First-principles data

We ran PBEsol on HSE06 geometries on the Mg_Al-Ca_Al associate in wurtzite AlN (space group P63mc, #186) (charge 0, spin 1, about Cs symmetry, nucleus: Al with 4 N at 1.83 to 1.92 Å, 1.92 Å from the atom with the most spin, mean of 2 alike) (remark: the ground state is unsure) and found that its ²⁷Al CQ is 6.41 MHz and its Voronoi spin population of the atom is -0.002 electrons.
When the F_O-C_O associate in alpha-Al2O3 (space group R-3c, #167) (charge +1, spin 1, about C1 symmetry, nucleus: Al with 4 O at 1.80 to 1.91 Å, 1 F at 1.97 Å and 1 C at 2.09 Å, 2.09 Å from the atom with the most spin) is calculated with PBEsol on HSE06 geometries (remark: the ground state is unsure), the ²⁷Al CQ is 9.79 MHz and the Voronoi spin population of the atom is 0.072 electrons.